- fergusonite LuNbO4, Li in an interstitial position: r²SCAN, against HSE06's band edges donor level below the CBM 0.97 eV, depth ΔE of the deepest defect level from the closer of E_c and E_v 0.97 eV
- CaF2 (space group Pnma), Mg in an interstitial position: r²SCAN, against HSE06's band edges donor level below the CBM 1.87 eV, acceptor level above the VBM 9.20 eV, depth ΔE of the deepest defect level from the closer of E_c and E_v 1.87 eV
- rocksalt ZnO (space group Fm-3m), P in an interstitial position: a hydrogen-like model (on r²SCAN's band mass) (remark: a hydrogen-like estimate) donor level below the CBM 0.01 eV
- GeSi7O16 (space group P3121), interstitial Ag: r²SCAN, against HSE06's band edges donor level below the CBM 2.21 eV, acceptor level above the VBM 5.09 eV, depth ΔE of the deepest defect level from the closer of E_c and E_v 2.21 eV
- CdZnGe2P4 (space group I-4), Cl in an interstitial position: r²SCAN, against HSE06's band edges donor level below the CBM 0.53 eV, depth ΔE of the deepest defect level from the closer of E_c and E_v 0.53 eV
- Ag2MgGeSe4 (space group I-4), Al in an interstitial position: a hydrogen-like model (on r²SCAN+rVV10's band mass) (remark: a hydrogen-like estimate) donor level below the CBM 0.02 eV
- kyanite (Al2SiO5), N in an interstitial position: r²SCAN, against HSE06's band edges donor level below the CBM 5.43 eV, acceptor level above the VBM 4.27 eV, depth ΔE of the deepest defect level from the closer of E_c and E_v 3.43 eV
- Al2SnO4 (space group Ama2), Co in an interstitial position: r²SCAN, against HSE06's band edges donor level below the CBM 1.38 eV, acceptor level above the VBM 3.82 eV, depth ΔE of the deepest defect level from the closer of E_c and E_v 1.59 eV
- Sn(SCN)F (space group Pnma), Au in an interstitial position: r²SCAN+rVV10, against HSE06's band edges donor level below the CBM 1.46 eV, acceptor level above the VBM 2.10 eV, depth ΔE of the deepest defect level from the closer of E_c and E_v 1.46 eV
- Zr2TiO6 (space group P42/mnm), La at the Zr position: r²SCAN, against HSE06's band edges donor level below the CBM 3.69 eV, acceptor level above the VBM 0.50 eV, depth ΔE of the deepest defect level from the closer of E_c and E_v 0.50 eV
- Ca2ZrO4 (space group Pbam), Cu in an interstitial position: r²SCAN, against HSE06's band edges donor level below the CBM 1.05 eV, depth ΔE of the deepest defect level from the closer of E_c and E_v 1.65 eV, acceptor level above the VBM 4.42 eV
- In2SnS (space group I-42d), Li in an interstitial position: a hydrogen-like model (on r²SCAN+rVV10's band mass) (remark: a hydrogen-like estimate) donor level below the CBM 0.00 eV, depth ΔE of the deepest defect level from the closer of E_c and E_v 0.00 eV